Simulation summary

Crystal & Space group & Case & Theory & Remark & Result \\
\hline
YNi$_2$In & No. 166 & - & OFR2 & - & computed bandgap energy 0.00 eV \\
K$_6$O$_2$Se(11-20) surface & No. 162 & 13.8 Å slab & DFT-HSE06 & - & E$_{surf}$ 0.26 J/m2 \\
Pt$_3$Te$_2$Se & No. 155 & - & SCAN & doubtful: it includes the strain energy of another functional's geometry & heat of formation -0.21 eV/atom \\
Ru$_2$Ag$_3$AuO$_{10}$ & No. 25 & - & rev-vdW-DF2 & - & N(E) within ~0.4 eV of E$_F$ 0.323 states/eV per atom; spin polarization P close to the Fermi level -6.50 %; highest spin moment of any atom 0.164 μB; mixing energy relative to RuAg$_2$O$_5$ and RuAu$_2$O$_5$ in the I4mm structure -21.03 meV/atom \\
Zr$_2$Si & No. 140 & Ru dopant on a Si site, on 1 of 8 sublattice sites & optB88-vdW & doubtful: it includes the strain energy of another functional's geometry & energy of substitution 1.50 eV \\
PbBi$_2$S$_4$ & No. 166 & two-dimensional crystal, 1L nanosheet & BEEF-vdW & - & E$_{vac}$ − E$_{CBM}$ 5.51 eV \\
Nb$_6$Cu$_7$ & No. 166 & - & DFT-PBEsol & - & bulk modulus B$_0$ 186 GPa \\
AgAu3In8 & P422 & - & DFT (LDA) & - & mixing energy relative to AgIn$_2$ and AuIn$_2$ in the I4/mcm structure -4.156 meV/atom \\